First-principles data

Calculations on the gas-phase reaction NbCl4Br → NbCl4 + Br with ωB97M(2)//PBE0-D3(BJ) (remark: not checked against measurements) yield a DH_298 (bond dissociation enthalpy) of 219.4 kJ/mol.